DFT results

La2H2Te2SeS in Pm by HSE06 => isotropic aggregate V$_{S}$ 1.776 km s⁻¹, elastic Debye temperature θ$_{D}$ 195.5 K